Calculated properties

Calculations on atomic H adsorbed on θ-TaN(0001), with a full layer of NH in the places of the next N (coverage 1.12 per nm²) with vdW-DF2 (remark: an idealized termination) yield a shortest H-Ta bond length between adsorbate and surface of 1.80 Å.